Relaxed structures from a DFT study of the reaction Al(CH3)2Cl* → Al(CH3)2* + Cl* on Al/Ir-terminated IrAl(110) precovered with 7.8 CH3 per nm²

They can include metastable forms and reference structures, such as a clean host or a free molecule. Learned potentials proposed many of the starting structures, and made any amorphous part.

A slab (Al32C8H24Ir32), relaxed in rev-vdW-DF2 with the first 32 atoms held:
96
Lattice="10.4141 0 0 -3.4714 9.8185 0 0 0 25" pbc="T T F"
Ir 0.868 1.227 6
Al 3.471 1.227 6
Ir 6.075 1.227 6
Al 8.678 1.227 6
Al 0 3.682 6
Ir 2.603 3.682 6
Al 5.207 3.682 6
Ir 7.81 3.682 6
Ir -0.868 6.136 6
Al 1.736 6.136 6
Ir 4.339 6.136 6
Al 6.943 6.136 6
Al -1.736 8.591 6
Ir 0.868 8.591 6
Al 3.471 8.591 6
Ir 6.075 8.591 6
Al 0 0 8.126
Ir 2.603 0 8.126
Al 5.207 0 8.126
Ir 7.81 0 8.126
Ir -0.868 2.455 8.126
Al 1.736 2.455 8.126
Ir 4.339 2.455 8.126
Al 6.943 2.455 8.126
Al -1.736 4.909 8.126
Ir 0.868 4.909 8.126
Al 3.471 4.909 8.126
Ir 6.075 4.909 8.126
Ir -2.603 7.364 8.126
Al 0 7.364 8.126
Ir 2.603 7.364 8.126
Al 5.207 7.364 8.126
Ir 0.902 1.195 10.201
Ir 6.058 1.248 10.2
Ir 2.605 3.674 10.196
Ir 7.771 3.716 10.203
Ir -0.885 6.133 10.25
Ir 4.329 6.15 10.202
Ir 0.887 8.571 10.204
Ir 6.091 8.598 10.246
Al 3.474 1.214 10.288
Al 8.673 1.245 10.261
Al -0.002 3.667 10.261
Al 5.198 3.694 10.296
Al 1.738 6.127 10.306
Al 6.941 6.161 10.331
Al -1.732 8.569 10.326
Al 3.471 8.605 10.306
Ir 9.539 2.457 12.241
Al 0.017 0.027 12.43
Al 5.235 0.014 12.388
Ir 7.83 0.077 12.377
Al 1.73 2.408 12.417
Ir 4.326 2.439 12.382
Al 6.929 2.493 12.431
Ir 0.856 4.826 12.378
Al 3.443 4.905 12.38
Ir 6.038 4.921 12.396
Al 8.655 4.885 12.427
Al 0.053 7.339 12.374
Ir 2.611 7.376 12.412
Al 5.171 7.393 12.363
Ir -0.838 9.807 12.376
Ir -2.6 7.367 12.543
C -1.864 6.249 14.328
C 7.101 8.492 14.342
H -1.53 5.186 14.379
C -0.175 9.38 14.404
H 6.766 9.556 14.397
C 7.709 0.462 14.519
C 4.017 2.544 14.521
C 0.874 4.468 14.523
C 5.519 5.235 14.473
C 2.754 7.36 14.566
H 4.252 0.021 14.703
H 4.449 5.253 14.722
H -0.088 8.322 14.694
H 8.417 1.239 14.841
H 0.126 3.719 14.823
H -1.024 6.779 14.797
H 6.264 7.963 14.82
H 6.711 0.763 14.875
H 3.184 1.917 14.851
H 3.827 3.553 14.89
H 1.844 4.123 14.91
H 5.917 6.177 14.863
H 3.791 7.415 14.921
H 2.527 0.014 15.046
H 4.932 2.188 15.021
H 5.969 4.41 15.04
H 0.637 5.412 15.028
H 7.699 6.274 15.012
H 2.308 6.449 14.976
H 2.23 8.225 14.992
H -2.445 8.46 15.005
H 4.491 9.345 15.033
